Calculated properties

Compound & Case & Functional & Remark & O 1s binding energy (referenced to the vacuum level of the adsorbate-free surface, calibrated to one measured line) [eV] & E$_{B}$(O 1s) − E$_{B}$(substrate O 1s) [eV] & Final-state component of the O 1s CLS (referenced to the substrate line) [eV] \\
\hline
amorphous HfO2 with 6.7 F per nm² & O atom (bonded to C) of intact adsorbed CO2, coverage 0.84 per nm² & r2SCAN ΔSCF on r2SCAN+rVV10 geometries & its lab check passed, but had no case like this; one small patch, and a learned potential made the glass; the surface is metastable, as it has a lower form; a bond of the surface opens; less sure, as electrons probably drifted into a level that the hole pulls down & 541.28 & 5.65 & 2.29 \\